ReMo₂S₅Te in #8 was studied in DFT-LDA, where its ΔH_f equals -0.82 eV atom⁻¹.

Hf3NbC2N2 in P-6m2 was studied in r2SCAN meta-GGA, where its ΔH_f equals -1.23 eV atom⁻¹.

Zn₃CaS₂Se₂ in #160 was studied in r2SCAN+rVV10, where its ΔH_f equals -1.11 eV atom⁻¹.

L12-ordered CuAu₃ was studied in HSE06 hybrid DFT, where its ΔH_f equals -0.05 eV atom⁻¹. Measurements on CuAu3 (phase not stated) find a formation enthalpy of -16.1 kJ/mol (298 K).

Within r2SCAN-L, W6SiAs in Pm-3 is found to have a ΔH_f of 0.24 eV atom⁻¹.

Within HSE06 hybrid DFT, Zr2InAl in I-4m2 (remark: doubtful: it includes the strain energy of another functional's geometry) is found to have a ΔH_f of -0.41 eV atom⁻¹.

Ca₃SeSi₂C in #65 was studied in r2SCAN meta-GGA, where its ΔH_f equals -0.61 eV atom⁻¹.

Al₄Rh₂Ir in #65 was studied in PET-OMat-S (machine-learned potential), where its ΔH_f equals -0.90 eV atom⁻¹.

Pd₂YAg in #123 was studied in GGA-PBEsol, where its ΔH_f equals -0.58 eV atom⁻¹.

Within GGA-PBEsol, HfGeTe in P4/nmm is found to have a ΔH_f of -0.74 eV atom⁻¹.

Within SCAN+rVV10, La3ZnIn2 in P4/mmm is found to have a ΔH_f of -0.59 eV atom⁻¹.

Within PET-OMat-S (machine-learned potential), ZnCuAgSiSe₄ in #82 is found to have a ΔH_f of -0.37 eV atom⁻¹.

Hf4S7Te in Pm was studied in PET-MAD-S 1.6 (machine-learned potential) (remark: doubtful: it includes the strain energy of another functional's geometry), where its ΔH_f equals -1.73 eV atom⁻¹.

SrBaBr2 in R-3m was studied in r2SCAN-L, where its ΔH_f equals -1.71 eV atom⁻¹.

Within GGA-PBEsol, PdBa₂Se in #166 is found to have a ΔH_f of -1.16 eV atom⁻¹.

Within vdW-DF, AlGaIn₃P₅ in #160 (remark: doubtful: it includes the strain energy of another functional's geometry) is found to have a ΔH_f of -0.33 eV atom⁻¹.